Simulation summary

With a mean-field microkinetic model on optB88-vdW//rev-vdW-DF2 (worse than guessing on published processes), we obtain for thermal-mode ALD Mo on Mo(321) (precursor: MoOCl4, co-reactant: Al(CH3)3) (doses: 10 Pa for 2 s then 100 Pa for 10 s, with 5 s purges) (remark: this model missed its lab check; every site acts as a step edge in the model; saturation is unsure, as dense layers rebuild the surface; no growth of Mo, with solid MoO2 favoured; that may be false, as this functional puts deposition too far uphill) a net Mo loading per cycle at T = 200 °C of 0.00 atoms/nm², a net Mo loading per cycle at T = 300 °C of 0.00 atoms/nm² and a net Mo loading per cycle at T = 400 °C of 0.00 atoms/nm².

Calculations on tricarbonyl(trimethylenemethane)ruthenium adsorbed on a full inhibitor layer of trimethoxy(propyl)silane (bound by Si(nPr)(OMe)3 → SiC5H13O2* + CH3O*; 1.3 per nm²), less one molecule per cell, on pristine C54-TiSi2(001) (1.57 nm² of surface per supercell) with r2SCAN+rVV10 (remark: the slab has a lower form) yield a closest C···Si contact, C of the molecule to Si of the surface of 2.00 Å, a closest O···Ti contact, O of the molecule to Ti of the surface of 2.05 Å, a closest C···Ti contact, C of the molecule to Ti of the surface of 2.14 Å, a Ru height of the precursor above the pristine layer's top heavy atom of -1.7 Å and a total Bader charge of the adsorbed molecule of -2.55 e.

Calculations on tetragonal (P42/nmc) Hf0.5Zr0.5O2 with Sb on 18.8% of the cation sites and compensating vacancies on 4.69% of the O sites (stress-free, one quasi-random Hf13Zr13Sb6O61 cell) with PBEsol (remark: the same calculation in r2SCAN+rVV10 missed its lab check; the tetragonal cell is distorted, and is tetragonal only on average; the cell is held, and may deform if free) yield an average low-frequency dielectric constant at constant strain of 51.9, a smallest principal component of the clamped static dielectric tensor of 34.7, an intermediate principal clamped static permittivity ε^S of 42.3 and a maximum principal static dielectric constant, strain-clamped of 78.8.

Calculations on the decomposition of the PO adsorbate to O and P adatoms on ruthenium (0001) with rev-vdW-DF2 yield an O–P distance in the transition state, breaking bond of 2.00 Å, an imaginary frequency of the transition state (magnitude, rigid slab) of 318 cm⁻¹, a q_Bader(ads) at the TS of -0.65 e and a ZPVE correction to the forward barrier height of -0.04 eV.

Calculations on dichlorobis(cyclopentadienyl)hafnium adsorbed on a full inhibitor layer of acetylacetone (enol) (bound by Hacac → C5H7O2* + ½ H2; 2.7 per nm²) on bare W(110) (1.48 nm² cell) with r2SCAN+rVV10 yield a shortest chlorine–hydrogen distance, from the molecule to an inhibitor of 2.86 Å, a Hf height of the precursor above the pristine layer's top heavy atom of 3.5 Å and a total Bader charge of the adsorbed molecule of 0.01 e.

With PBEsol, we obtain for C-doped t-ZrO2 (P42/nmc, 6.25% C on cation sites) (no applied stress, one SQS realization with cell contents Zr30C2O64) (remark: not checked against measurements; the tetragonal cell is distorted, and is tetragonal only on average) a minimum pseudocubic lattice parameter of 5.091 Å, an intermediate pseudocubic lattice parameter of 5.095 Å and a longest pseudocubic lattice parameter of 5.180 Å.

Calculations on polar orthorhombic Hf0.5Zr0.5O2 (space group 29) with cation-site Sr at 3.12% and compensating O vacancies on 1.56% of the O sublattice (coherently strained (001) film, -1% biaxial, disorder represented by one Zr16Hf15SrO63 quasirandom cell, single ferroelectric domain, 1-axis long, 3-axis parallel to the fluorite-referenced polarization) with r2SCAN+rVV10 (remark: not checked against measurements) yield an e33 piezoelectric coefficient of -1.23 C/m2, an e31 piezoelectric coefficient of -1.04 C/m2, an e32 piezoelectric coefficient of -1.73 C/m2, an e15 piezoelectric coefficient of -0.13 C/m2 and an e24 piezoelectric coefficient of 0.67 C/m2.

With r2SCAN, we obtain for substitutional Cd on the Al site in wurtzite AlN (most favourable atomic arrangement for each defect charge) (remark: not checked against measurements) a lowest principal elastic dipole moment at charge +1 and EF = Ev (positive sign: defect expands the lattice) of 8.0 eV, a middle eigenvalue of the elastic dipole tensor, charge state +1, EF at the valence band maximum (positive for lattice expansion) of 13.9 eV and a maximum eigenvalue of the elastic dipole tensor Pij for q = +1 and EF = E_VBM (positive = expansive) of 17.0 eV.

With r2SCAN-D4//ωB97X-D3(BJ), we obtain for the gas-phase dissociative ionization e⁻ + InMe2(GeH3) → InMe2 + GeH3⁺ + 2 e⁻ (remark: not checked against measurements) an Eth (thermochemical, 0 K) of 10.62 eV.

Calculations on the gas-phase dissociation SiMe2(NC4H8)⁺ → SiMe(NC4H8)⁺ + CH3 (ligand: pyrrolidino) with ωB97M-V//ωB97X-D3(BJ) (remark: not checked against measurements) yield an energy of dissociation at 0 K of 4.25 eV.

With transition-state theory on HSE06-D3(BJ)//r2SCAN+rVV10, we obtain for (dimethylamino)dimethyl(3,3,3-trifluoropropyl)silane adsorbed on amorphous Si3N4 with 4.3×10¹⁴ cm⁻² NH2 and 4.3×10¹⁴ cm⁻² NH (1.16 nm² of surface per supercell) (remark: not checked against measurements; one patch of a glass that a learned potential made; the slab has a lower form) an Arrhenius E_des for intact molecular desorption at 250 °C of 0.79 eV, a log10 of the first-order rate constant for molecular desorption in s⁻¹ at 150 °C of 9.3, a log10 of the first-order rate constant for molecular desorption in s⁻¹ at 250 °C of 11.1 and a log10 of the first-order rate constant for molecular desorption in s⁻¹ at 350 °C of 12.3.

With LAK on r2SCAN geometries, we obtain for an O atom (bonded to 1 In and 3 Zn; 3.08 Å from the defect) at an O vacancy holding one H (charge +1; as H on metal; the missing O was bonded to 1 Ga and 3 Zn; nearest metals Zn at 1.7 Å, Zn at 1.9 Å, Zn at 2.2 Å, Ga at 2.9 Å and Zn at 2.9 Å) in amorphous In-Ga-Zn oxide (In:Ga:Zn = 1:3:6) (remark: such values missed their lab check; a learned potential made the glass) a ¹⁷O quadrupolar coupling constant C_Q of 2.06 MHz.

With LAK on r2SCAN geometries, we obtain for an O atom (bonded to 2 In and 2 Zn; 3.92 Å from the defect) at an O vacancy holding one H (charge -1; as H on metal; the missing O was bonded to 2 Ga and 1 Zn; nearest metals Zn at 1.7 Å, Ga at 1.8 Å, Ga at 2.6 Å, Zn at 2.9 Å and In at 3.2 Å) in amorphous oxide with a metal composition of In:Ga:Zn = 2:1:2 (remark: such values missed their lab check; a learned potential made the glass; it may ionize in a larger cell; metals trap two of the electrons, and in HSE06 such forms are almost never as stable as charge +1; includes a lasting rearrangement of the glass) a ¹⁷O quadrupolar coupling constant C_Q of 2.13 MHz.

With r2SCAN+SOC, we obtain for LuSi (Cmcm) (r2SCAN structure, axes c < a < b) a ρλ along the a axis at constant λ of 45.7 ×10⁻¹⁶ Ω m², a product of bulk resistivity and electron mean free path for current along b, with constant mean free path of 31.3 ×10⁻¹⁶ Ω m², a ρ₀λ product along c (constant mean free path approximation) of 7.46 ×10⁻¹⁶ Ω m² and a resistivity scaling figure of merit ρλ (constant-λ approximation, from orientation-averaged σ) of 16.0 ×10⁻¹⁶ Ω m².

Calculations on a C atom (bonded to 2 O and C, and to O of the surface) of intact adsorbed acetic acid on bare monoclinic HfO2(-111) (coverage 0.76 per nm²) with HSE06 ΔSCF on r2SCAN+rVV10 geometries (remark: not checked against measurements; at best metastable, as a reacted form is lower) yield a C 1s CLS vs. the C site with 2 O and one C as bonded neighbors in gas-phase AcOH of -0.90 eV.

With ωB97X-D3(BJ), we obtain for gaseous CF3⁺ (singlet, cation of: trifluoromethyl radical) a zero-point energy correction of 0.399 eV.

Calculations on an inhibitor layer of butyl(dimethylamino)dimethylsilane (bound by SiMe2(nBu)(NMe2) → SiC8H20N* + ½ H2) on clean (111) facet of Cu (1.48 nm² of surface per supercell) with r2SCAN+rVV10 (remark: this method missed its lab check on layers' densities and losses) yield a coverage-dependent reaction energy per added molecule (0 to 0.7 molecules per nm²) of -0.70 eV, a coverage-dependent reaction energy per added molecule (0.7 to 1.3 molecules per nm²) of -0.72 eV and a coverage-dependent reaction energy per added molecule (1.3 to 2 molecules per nm²) of 0.20 eV.

With PBEsol on HSE06 geometries, we obtain for Ag on a lattice site in diamond cubic Si (#227) (charge 0, spin 1/2, about Cs symmetry, nucleus: Si with 3 Si at 2.33 to 2.35 Å and 1 Ag at 2.47 Å, with the most spin, mean of 2 alike) (remark: not the lowest state that a search found; not HSE06's ground state; may be spin-contaminated; sensitive to the k-mesh; rough, as it's sensitive to the k-mesh; the isotropic part lacks core polarization) a ²⁹Si isotropic hyperfine coupling constant of -80.7 MHz and an anisotropic ²⁹Si hyperfine constant b (A∥ = a + 2b) of -23.2 MHz.

Calculations on the aqueous cleavage of the In-O bond of In(OH)2(H2O)-OSi(OH)3 (a cluster model of a silicate of In) by water (3 further explicit waters, in pure water, hydrolysis) with PBE0-D3(BJ)/SMD//B3LYP-D4 (remark: this method missed its lab check; the metal has fewer neighbors than in many solids, so may react far more easily than its film; the metal may hold too few waters; ωB97M-V's barriers on metals are below measured ones; forms with a further bridge, which can be much lower, were left out) yield an activation free energy at 25 °C (largest rise from the reactants or any earlier minimum) of 31.7 kJ/mol and a decadic logarithm of the Eyring–Polanyi rate per bond in s⁻¹ at 25 °C in neat water of 7.2.

With r2SCAN, we obtain for near-interface oxygen vacancy in a-Al2O3/a-InGa3Zn2O8 (interface 2, depth 1.2 Å into a-Al2O3, 3 aluminum neighbors) (remark: one site in one model; one charge is only metastable; a nearby site is lower; a lower state of another sort isn't counted; not converged with the cell's size; a lower structure may be missing; the same calculation in HSE06 missed its lab check) a (+2/0) charge transition level above the a-InGa3Zn2O8 VBM of 3.27 eV.

Calculations on an additional sodium atom in the amorphous Ta75Si25 matrix (relaxation started from the biggest holes in the network, averaged over sites) with r2SCAN (remark: this method missed its lab check; a learned potential made the glass; single hops understate the barrier to diffusion) yield a migration barrier of the lowest-energy single hop, relative to its starting site of 1.04 eV and a formation energy of the saddle-point configuration of the lowest-barrier hop, with μ_Na = E(bulk Na) of 5.18 eV.

Calculations on H at an interstitial site in amorphous In-Ga-Zn oxide (In:Ga:Zn = 3:1:2 at. ratio) (simulation cell of 168 atoms, sample ID 7, Fermi level at the conduction band bottom, energies vs. ½H2) with DD-PBE0 (remark: a learned potential made the glass; not checked against measurements; includes a lasting rearrangement of the glass) yield a formation energy at the energetically preferred site for a hydroxyl beside a pair of trapped electrons, net charge -1 of -0.35 eV.

Calculations on the reaction O-H* + GeCl4 → O-GeCl3* + HCl (first ligand exchange) on α-cristobalite SiO2(101) surface with 4.9 single silanol groups/nm² (simulation box cross-sectional area: 1.63 nm2) with r2SCAN+rVV10 yield a highest occupied orbital energy E_HOMO of the unreacted slab (vacuum level at zero) of -8.31 eV, a lowest unoccupied energy level of the starting slab with respect to vacuum of -1.60 eV and a transition-state shift in the cell's outward dipole with respect to the surface before the reaction step of -0.21 e Å.

With RPBE//r2SCAN+rVV10, we obtain for the reaction BH3(g) → BH2* + H* (dissociative adsorption) at the two atoms of one dimer (bare Ge and bare Ge) on clean Si(001)-2×1, with its top layer of Ge (2.36 nm² cell) (remark: not checked against measurements) an E_ads before reaction (negative = bound) of -0.93 eV and a reaction energy relative to the separated reactants of -0.89 eV.